Calculated properties

r2SCAN with independent particles and HSE06's gap gives Li2BaGeTe4 [I-42m] a spread in the absorption edge across light polarizations of 0.04 eV, an ε_∞ (IPA) of 6.62, a photovoltaic efficiency limit for an absorber thickness of 30 nm of 2.4 % and an optical absorption coefficient α at 589 nm of 0.88 per μm.
HSE06 predicts that 4H-zinc sulfide has a calculated bandgap of 3.32 eV. When it is measured, the band gap is 3.85 eV (4H).
r2SCAN+rVV10 gives NdPdI (neodymium palladium iodide) [P-3m1] a volume per atom of 31.1 Å³/atom.
r2SCAN, from the optical spectrum predicts that intermetallic HoMgSn [I4/mmm] has a plasma frequency ω_p of the free electrons of 3.20 eV.